{"compound": "BaAu2Sn2", "space_group": "P4/nmm", "method": "r2SCAN meta-GGA", "minimum Au–Sn interatomic distance [angstrom]": 2.76, "minimum Ba–Au interatomic distance [angstrom]": 3.64}
{"compound": "Mg4Pt7Si6", "space_group": "Im-3m", "method": "r2SCAN meta-GGA", "elastic shear modulus [GPa]": 87.0, "Young's modulus E [GPa]": 221, "Poisson's ratio": 0.27, "density [g/cm^3]": 10.4, "incompressibility K [GPa]": 161, "universal anisotropy index A^U": 0.00}
{"compound": "FeAuSn2", "space_group": "P-3m1", "method": "r2SCAN meta-GGA", "average atomic basin volume of iron from Bader analysis [Å3]": 13.6, "average atomic basin volume of gold from Bader analysis [Å3]": 24.3, "average atomic basin volume of tin from Bader analysis [Å3]": 22.4}
{"compound": "Zr2Ti3S2", "space_group": "C2/m", "method": "r2SCAN meta-GGA", "reflectivity at 450 nm [%]": 53, "reflectivity at 550 nm [%]": 53, "reflectivity at 633 nm [%]": 56, "reflectivity at 650 nm [%]": 56}
{"compound": "La2Sc2Pt2O", "space_group": "I4/mmm", "method": "r2SCAN meta-GGA", "PDOS(E_F) of lanthanum 5d orbitals per eV per atom of La": 0.90, "PDOS(E_F) of lanthanum 4f orbitals per eV per atom of La": 0.086, "PDOS(E_F) of scandium 3d orbitals per eV per atom of Sc": 0.67, "PDOS(E_F) of platinum 5d orbitals per eV per atom of Pt": 0.12, "PDOS(E_F) of oxygen 2p orbitals per eV per atom of O": 0.024}
{"compound": "V3Al2", "space_group": "C2/c", "method": "r2SCAN meta-GGA", "V/N [A^3/atom]": 13.9}
{"compound": "ZnCo(PO4)(OH)", "space_group": "P-1", "method": "r²SCAN+U", "elastic tensor component C24 [GPa]": -4.0, "elastic tensor component C25 [GPa]": -2.3, "elastic tensor component C26 [GPa]": 8.8, "elastic tensor component C34 [GPa]": -13.4, "elastic tensor component C35 [GPa]": 0.9, "elastic tensor component C36 [GPa]": 8.7}
{"compound": "Ru2HfSn", "space_group": "P4/mmm", "method": "HSE06 hybrid DFT", "computed electronic band gap [eV]": 0.00}
{"compound": "filled skutterudite SrRu4As12", "method": "r2SCAN meta-GGA", "PDOS(E_F) of strontium 4d orbitals per eV per atom of Sr": 0.085, "PDOS(E_F) of ruthenium 4d orbitals per eV per atom of Ru": 0.56, "PDOS(E_F) of arsenic 4s orbitals per eV per atom of As": 0.003, "PDOS(E_F) of arsenic 4p orbitals per eV per atom of As": 0.18}
{"compound": "MgPd4In3", "space_group": "I4/mmm", "method": "r2SCAN meta-GGA", "Drude plasma energy ħΩ_p [eV]": 7.41, "v_F,rms [×10⁵ m/s]": 10.4, "ρ_0λ product [×10⁻¹⁶ Ω m²]": 9.51, "minimum plasma frequency [eV]": 7.20, "largest intraband plasma frequency [eV]": 7.51, "resistivity scaling figure of merit ρλ for the best axis [×10⁻¹⁶ Ω m²]": 9.25}
{"compound": "Ra3Gd2MoO9", "space_group": "P-3m1", "method": "r2SCAN meta-GGA", "average atomic basin volume of radium from Bader analysis [Å3]": 26.6, "average atomic basin volume of gadolinium from Bader analysis [Å3]": 14.1, "average atomic basin volume of molybdenum from Bader analysis [Å3]": 8.4, "average atomic basin volume of oxygen from Bader analysis [Å3]": 14.3}
{"compound": "Y2PtCuAl4", "space_group": "Amm2", "method": "r2SCAN meta-GGA", "PDOS(E_F) of yttrium 4d orbitals per eV per atom of Y": 0.43, "PDOS(E_F) of platinum 5d orbitals per eV per atom of Pt": 0.095, "PDOS(E_F) of copper 3d orbitals per eV per atom of Cu": 0.056, "PDOS(E_F) of aluminum 3p orbitals per eV per atom of Al": 0.16}